Calculated properties

RbNaSb2S4 (C2, No. 5) by DFT (r2SCAN) (remark: without LO-TO splitting) -> maximum zone-center phonon frequency (no LO-TO splitting) 335 cm^-1